tetragonal InAlSb2 [P-4m2, no. 115] by phonons at Γ and the response to a field (r²SCAN) -> ε_static as supplied to AMSET 13.9, effective polar optical phonon energy ħω_po 24 meV
LiGdCl4 [I41/a] by r2SCAN meta-GGA -> modulus of rigidity (G) 13 GPa, modulus of elasticity in tension 35 GPa
orthorhombic ScPt2Si [Pnma, no. 62] by r2SCAN meta-GGA -> modulus of rigidity (G) 69 GPa, modulus of elasticity in tension 183 GPa
orthorhombic HoFeC2 [Amm2, no. 38] by Meep, on r²SCAN -> wire-grid polarisation extinction ratio for 193 nm light 26.1 dB, WGP transmittance at 193 nm 28 %